elemental nitrogen (C2/c), under 6 GPa by DFT (LDA) → harmonic mean of the directional hole effective masses 2.981 m₀
Ca2MnI6 (R-3) by r2SCAN+rVV10 (remark: doubtful) → harmonic mean of the directional hole effective masses 2.793 m₀